Calculated properties

With HSE06 on r2SCAN geometries, we obtain for an In atom (bonded to 6 O; 2.54 Å from the defect) at interstitial H (charge +1; as a hydroxyl; nearest metals In at 2.5 Å, In at 2.7 Å, Ga at 2.7 Å, Ga at 2.9 Å and In at 3.1 Å) in non-crystalline InGaZnO4 (remark: such values missed their lab check, which had only other elements; a learned potential made the glass) a nuclear quadrupole interaction constant C_Q(¹¹⁵In) of 115 MHz.
With HSE06 on r2SCAN geometries, we obtain for an In atom (bonded to 6 O; 3.85 Å from the defect) at interstitial H (charge -1; as H on metal; nearest metals In at 1.9 Å, In at 1.9 Å, In at 2.5 Å, In at 2.8 Å and Zn at 3.3 Å) in a-InGaZnO (In:Ga:Zn = 5:1:3) (remark: such values missed their lab check, which had only other elements; a learned potential made the glass; usually not the lowest form at this charge) a nuclear quadrupole interaction constant C_Q(¹¹⁵In) of -173 MHz.
Calculations on an In atom (bonded to 6 O; 3.65 Å from the defect) at interstitial H (charge -1; as a hydroxyl; nearest metals In at 2.6 Å, In at 2.6 Å, In at 2.7 Å, Ga at 2.8 Å and In at 2.8 Å) in amorphous In-Ga-Zn oxide (In:Ga:Zn = 2:2:1) with LAK on r2SCAN geometries (remark: such values missed their lab check, which had only other elements; a learned potential made the glass; it may ionize in a larger cell; metals trap two of the electrons, and in HSE06 such forms are almost never as stable as charge +1) yield a nuclear quadrupole interaction constant C_Q(¹¹⁵In) of 204 MHz.
Calculations on an In atom (bonded to 5 O at 2.06 to 2.27 Å) in amorphous indium gallium oxide with an atomic In:Ga ratio of 2:1 (defect-free, quenched sample 1) with HSE06 on r2SCAN geometries (remark: such values missed their lab check, which had only other elements; a learned potential made the glass) yield a nuclear quadrupole interaction constant C_Q(¹¹⁵In) of -285 MHz.